First-principles data

Sr2Ca2BiSbO (I4mm), T = 300 K
functional: r²SCAN+rVV10
intragranular κ_lat along the a axis (grain size 100 nm): 2.9 W/mK
b-axis κph within one 100 nm crystallite: 2.9 W/mK
c-axis lattice thermal conductivity of a single 100 nm grain: 0.80 W/mK

K4CuAgAs2 (C2/m), T = 300 K
functional: r²SCAN+rVV10
intragranular κ_lat along the a axis (grain size 100 nm): 1.1 W/mK
b-axis κph within one 100 nm crystallite: 1.2 W/mK
c-axis lattice thermal conductivity of a single 100 nm grain: 1.2 W/mK

Dy2Be2GeO7 (P-421m), at 300 K
functional: r2SCAN
intragranular κ_lat along the a axis (grain size 100 nm): 3.1 W/mK
b-axis κph within one 100 nm crystallite: 3.1 W/mK
c-axis lattice thermal conductivity of a single 100 nm grain: 3.0 W/mK

AgSiF5 (C2/c), T = 300 K
functional: r2SCAN
intragranular κ_lat along the a axis (grain size 100 nm): 2.2 W/mK
b-axis κph within one 100 nm crystallite: 0.53 W/mK
c-axis lattice thermal conductivity of a single 100 nm grain: 1.0 W/mK

CuMg2(AsO4)2 (P-1), at 600 K
functional: r2SCAN
intragranular κ_lat along the a axis (grain size 100 nm): 5.2 W/mK
b-axis κph within one 100 nm crystallite: 4.1 W/mK
c-axis lattice thermal conductivity of a single 100 nm grain: 3.7 W/mK

Ca4NF5 (Immm), T = 600 K
functional: r2SCAN
intragranular κ_lat along the a axis (grain size 100 nm): 3.1 W/mK
b-axis κph within one 100 nm crystallite: 1.9 W/mK
c-axis lattice thermal conductivity of a single 100 nm grain: 1.6 W/mK

Mn3PtS8 (R-3m), at 300 K
functional: r²SCAN+rVV10
intragranular κ_lat along the a axis (grain size 100 nm): 16 W/mK
b-axis κph within one 100 nm crystallite: 16 W/mK
c-axis lattice thermal conductivity of a single 100 nm grain: 1.2 W/mK

CdZn4Te4S (Imm2), T = 300 K
functional: r²SCAN+rVV10
intragranular κ_lat along the a axis (grain size 100 nm): 4.7 W/mK
b-axis κph within one 100 nm crystallite: 2.9 W/mK
c-axis lattice thermal conductivity of a single 100 nm grain: 3.4 W/mK

NiTaO4 (I41md), T = 600 K
functional: r²SCAN+U
intragranular κ_lat along the a axis (grain size 100 nm): 2.8 W/mK
b-axis κph within one 100 nm crystallite: 2.8 W/mK
c-axis lattice thermal conductivity of a single 100 nm grain: 3.6 W/mK

CrP2Se6 (R3), at 300 K
functional: r²SCAN+rVV10
remark: metallic, and in good metals electrons carry most of the heat; the lattice part leaves out scattering by electrons, so may be too high
intragranular κ_lat along the a axis (grain size 100 nm): 2.9 W/mK
b-axis κph within one 100 nm crystallite: 2.9 W/mK
c-axis lattice thermal conductivity of a single 100 nm grain: 0.55 W/mK

Ca5Cr3O12Cl (P63), T = 300 K
functional: r²SCAN+U
intragranular κ_lat along the a axis (grain size 100 nm): 1.1 W/mK
b-axis κph within one 100 nm crystallite: 1.1 W/mK
c-axis lattice thermal conductivity of a single 100 nm grain: 1.8 W/mK

MgHgS2 (Cm), T = 300 K
functional: r2SCAN
intragranular κ_lat along the a axis (grain size 100 nm): 0.76 W/mK
b-axis κph within one 100 nm crystallite: 2.0 W/mK
c-axis lattice thermal conductivity of a single 100 nm grain: 0.70 W/mK

chrysoberyl-type beryllium chromite, T = 300 K
functional: r²SCAN+U
intragranular κ_lat along the a axis (grain size 100 nm): 16 W/mK
b-axis κph within one 100 nm crystallite: 23 W/mK
c-axis lattice thermal conductivity of a single 100 nm grain: 21 W/mK

dirubidium tetrathiomolybdate (Pnma), T = 300 K
functional: r²SCAN+rVV10
intragranular κ_lat along the a axis (grain size 100 nm): 0.40 W/mK
b-axis κph within one 100 nm crystallite: 0.50 W/mK
c-axis lattice thermal conductivity of a single 100 nm grain: 0.33 W/mK

Zn2PdO4 (Imma), T = 600 K
functional: r2SCAN
intragranular κ_lat along the a axis (grain size 100 nm): 4.0 W/mK
b-axis κph within one 100 nm crystallite: 6.2 W/mK
c-axis lattice thermal conductivity of a single 100 nm grain: 3.7 W/mK

EuZnSbF (P4/nmm), T = 300 K
functional: r2SCAN
intragranular κ_lat along the a axis (grain size 100 nm): 2.1 W/mK
b-axis κph within one 100 nm crystallite: 2.1 W/mK
c-axis lattice thermal conductivity of a single 100 nm grain: 1.4 W/mK

CuMgCoF6 (C2/c), T = 300 K
functional: r²SCAN+U
intragranular κ_lat along the a axis (grain size 100 nm): 3.5 W/mK
b-axis κph within one 100 nm crystallite: 2.9 W/mK
c-axis lattice thermal conductivity of a single 100 nm grain: 2.3 W/mK

Ag2MnAlSe4 (I-4), at 300 K
functional: r²SCAN+rVV10
remark: metallic, and in good metals electrons carry most of the heat; the lattice part leaves out scattering by electrons, so may be too high
intragranular κ_lat along the a axis (grain size 100 nm): 0.74 W/mK
b-axis κph within one 100 nm crystallite: 0.74 W/mK
c-axis lattice thermal conductivity of a single 100 nm grain: 0.68 W/mK

yttrium aluminium monoclinic (Y4Al2O9), T = 300 K
functional: r2SCAN
intragranular κ_lat along the a axis (grain size 100 nm): 2.0 W/mK
b-axis κph within one 100 nm crystallite: 1.9 W/mK
c-axis lattice thermal conductivity of a single 100 nm grain: 1.5 W/mK

HoSeF (Pnma), T = 600 K
functional: r2SCAN
intragranular κ_lat along the a axis (grain size 100 nm): 1.2 W/mK
b-axis κph within one 100 nm crystallite: 2.6 W/mK
c-axis lattice thermal conductivity of a single 100 nm grain: 1.4 W/mK

MnV2Se2S2 (C2/m), T = 600 K
functional: r2SCAN
intragranular κ_lat along the a axis (grain size 100 nm): 1.2 W/mK
b-axis κph within one 100 nm crystallite: 2.1 W/mK
c-axis lattice thermal conductivity of a single 100 nm grain: 1.7 W/mK

alpha-lanthanum metaborate, T = 600 K
functional: r2SCAN
intragranular κ_lat along the a axis (grain size 100 nm): 3.9 W/mK
b-axis κph within one 100 nm crystallite: 1.7 W/mK
c-axis lattice thermal conductivity of a single 100 nm grain: 1.5 W/mK

MnSb2O4 (P42/mbc), at 600 K
functional: r²SCAN+U
intragranular κ_lat along the a axis (grain size 100 nm): 1.2 W/mK
b-axis κph within one 100 nm crystallite: 1.2 W/mK
c-axis lattice thermal conductivity of a single 100 nm grain: 1.6 W/mK

calcium metagermanate (C2/c), T = 300 K
functional: r2SCAN
intragranular κ_lat along the a axis (grain size 100 nm): 3.4 W/mK
b-axis κph within one 100 nm crystallite: 2.7 W/mK
c-axis lattice thermal conductivity of a single 100 nm grain: 5.0 W/mK